Simulation summary

rhombohedral Bi1 Fe2 O6 Sc1 (R3, #146), ferromagnetic (0001) planes stacked antiferromagnetically by vdW-DF-cx -> max. atomic spin moment ms 3.700 μ_B, energy relative to the ferromagnetically initialized state -204.0 meV per Fe atom
rhombohedral Bi2 Ni1 O6 Si1 (R3, #146) by r²SCAN -> max. atomic spin moment ms 1.680 μ_B
orthorhombic Cl2 Cr2 O1 S1 (Pmm2, #25) by SCAN -> max. atomic spin moment ms 3.002 μ_B
MgCo2O3 (Imm2) by GGA-PBE (remark: not the ground state) -> max. atomic spin moment ms 2.509 μ_B
hexagonal Br3 Ni1 Rb1 (P63/mmc, #194), at the lattice parameters of RbNiCl3 by PBEsol+U -> max. atomic spin moment ms 1.571 μ_B
trigonal Mo1 S1 Se3 V1 (P3m1, #156), at the lattice parameters of WMoSSe3 by HSE06 (remark: doubtful) -> max. atomic spin moment ms 1.256 μ_B
Na2Li2V5O12 (P-3) by PBE+U -> max. atomic spin moment ms 1.730 μ_B
trigonal Cd1 Eu1 P2 Zn1 (P3m1, #156), +3% (11-20) biaxial strain by PW91 -> max. atomic spin moment ms 6.749 μ_B